Calculations on vanadium (V, which isn't a vacancy) on Al's site in Al2SbAs in P-4m2 (an ordered alloy) with DD-RSH-CAM (remark: this method missed its lab check on levels) yield a ZPL energy for hole capture by the -1 charge state of 0.79 eV, a reorganisation energy λ for hole capture by a centre of charge -1 of 0.24 eV, a mean energy of the phonons coupled to hole capture by a centre of charge -1 of 26 meV, a lower limit of the Huang-Rhys parameter for hole capture at q = -1 of 9.0, a classical barrier height Eb for nonradiative h⁺ capture at q = -1 of 0.32 eV and a luminescence peak if a centre of charge -1 captures a hole radiatively of 0.55 eV. Calculations on monoclinic (P21/c) ZrO2 with Y on 6.25% of the cation sites and Mo on 3.12% of the cation sites (stress-free, one quasi-random Zr29Y2MoO64 cell) with DFT (r2SCAN) yield a mean static dielectric constant at fixed strain of 20.9, a minimum principal static dielectric constant (clamped, constant strain) of 16.8, an intermediate principal clamped static permittivity ε^S of 21.9 and a largest principal static εr at constant strain of 24.0. Calculations on a vanadium substitutional on silicon complexed with a boron substitutional on carbon in 4H-SiC in P6_3mc (4H polytype, charge -1, spin 1/2, on the quasi-cubic site of C and the quasi-cubic site of Si, about Cs symmetry, nucleus: C with 3 Si at 1.85 to 1.86 Å and 1 V at 1.97 Å, 1.97 Å from the atom with the most spin, mean of 2 alike) with hybrid DFT (HSE06) (remark: a mean over unlike nuclei or directions; sensitive to the k-mesh) yield an isotropic ¹³C hyperfine coupling constant of -17.2 MHz, a ¹³C anisotropic hyperfine parameter b (A∥ = a + 2b) of 0.76 MHz, a local spin population from Voronoi analysis of -0.008 electrons, a s-projected spin magnetization within the atom's PAW sphere of -0.003 electrons and a site-projected net spin of p character (PAW sphere) of -0.015 electrons. Calculations on a technetium substitutional on gallium in monoclinic Ga2O3 (charge +1, spin 3/2, on the Ga site with 6 O at a mean 2.00 Å, about Cs symmetry, nucleus: Ga with 4 O at 1.82 to 1.86 Å, 3.38 Å from the atom with the most spin, mean of 2 alike, the higher in isotropic coupling's size of 2 such) with PBEsol on HSE06 geometries (remark: the isotropic part lacks core polarization) yield a Fermi contact term for ⁶⁹Ga of 23.4 MHz and an axial hyperfine coupling constant b of ⁶⁹Ga (with A∥ = a + 2b) of 1.44 MHz. Calculations on the etch step (*O)SiF3 + HF(g) + MeOH(g) → *OH + CH3OH(g) + SiF4(g) (HF breaking the last Si-O back bond, with MeOH as the proton's relay; once the site has reacted with 2 HF) on amorphous SiO2 slab terminated with OH at an areal density of 4.1 nm⁻² (at the Si that starts bonded to F at 1.56, F at 1.57, F at 1.57 and O at 1.60 Å, whose 1.60 Å bond breaks, 1.45 nm² cell) with RPBE//r2SCAN+rVV10 (remark: not checked against measurements; one patch of a glass that a learned potential made; one site of one small amorphous model; the surface is metastable, as it has a lower form) yield a total binding energy of the two coadsorbed reactants relative to the free molecules and surface (negative if bound) of -0.40 eV, an E(separated products) − E(separated reactants) of -0.26 eV, an E(separated products) − E(separated reactants) at the best site found of -0.49 eV and an energy of the adsorbed products relative to the separated reactants of -0.02 eV. With RPBE//r2SCAN+rVV10, we obtain for the reaction CH3(g) + H* → CH4(g) (abstraction by a radical) at a surface C atom on C(110):H diamond (1.07 nm² cell) (remark: r2SCAN+rVV10 missed its lab check on barriers) an activation energy from the adsorbed state of 0.45 eV, an ETS − E(separated reactants) of 0.51 eV, an Ea,rev (from adsorbed products) of 1.09 eV and an energetic span of the reaction path, desorption included (largest rise from any state to a later one) of 0.51 eV. With r2SCAN-D4/SMD//B3LYP-D4, we obtain for the aqueous cleavage of the Ge-Si bond of Ge(OH)F2-SiH3 (a cluster model of SiGe) by F⁻ (3 further explicit waters, etchant at 1 mol/L, associative path) (remark: this method missed its lab check; no saddle was found, so a constrained structure stands in for it) a Gibbs energy of activation Δ‡G for TS1 measured from the isolated reactants (formation of the Ge-F bond, 25 °C) of 17.0 kJ mol⁻¹. Calculations on a platinum substitutional on antimony in BiSbTe3 in P2/m (an ordered alloy) with r2SCAN+rVV10 with HSE06 band edges (remark: an unsure finite-size correction; this method missed its lab check on levels) yield a ZPL energy for hole capture by the -1 charge state of 0.34 eV. Calculations on intact adsorbed tBuOH on Ir(111), with a quarter layer of O in fcc hollows (2×2) (coverage 0.98 per nm²) with r2SCAN on r2SCAN+rVV10 geometries yield a work function Φ of the adsorbate/substrate system of 4.61 eV. With DD-PBE0 on HSE06 geometries, we obtain for an oxygen vacancy complexed with a fluorine substitutional on oxygen in theta-Al2O3 (charge 0, spin 1/2, on the O site with 3 Al at a mean 1.83 Å and the O site with 3 Al at a mean 1.79 Å, about C1 symmetry, nucleus: O with 4 Al at 1.84 to 2.00 Å, 3.21 Å from the atom with the most spin) an isotropic ¹⁷O HFCC of -33.5 MHz, a ¹⁷O dipolar hyperfine coupling T (A∥ = a_iso + 2T) of -3.37 MHz, a ¹⁷O quadrupole coupling constant of -0.72 MHz and a local spin population from Voronoi analysis of 0.026 electrons. With ωB97M-V/SMD//B3LYP-D4, we obtain for Ge–Si bond oxidation in Ge(SiH3)2(OH)-SiH3 (SiGe cluster model) by aqueous H2SO5 (3 further explicit waters, etchant at 1 mol/L, its parts already together, one-step oxidation) (remark: this method missed its lab check; the change with temperature is unreliable; ωB97M-V's barriers for Ge and SiGe are far above those from measured etch rates) a ΔG‡(80 °C, largest rise from reactants or any earlier minimum) of 88.0 kJ mol⁻¹, a log10 of the reaction rate per bond in 1/s from the Eyring equation at 80 °C with the preassociated etchant complex at 1 M of -0.2, a ΔG‡(130 °C, largest rise from reactants or any earlier minimum) of 97.8 kJ mol⁻¹ and a log10 of the reaction rate per bond in 1/s from the Eyring equation at 130 °C with the preassociated etchant complex at 1 M of 0.3. Calculations on Mo(C6H6)2* → Mo(cyclo[CCHCHCHCHCH])(C6H6)* + H* on CO-precovered Mo(110) (9.1 CO/nm²) (1.75 nm² cell) with RPBE//rev-vdW-DF2 (remark: the program warned about an electronic state; the barrier may be too low, as DFT didn't follow the whole path; DFT didn't follow the whole path; the reactant is unbound in this method, so this means little) yield an intrinsic activation energy of the surface step, from the adsorbed reactant of 0.86 eV.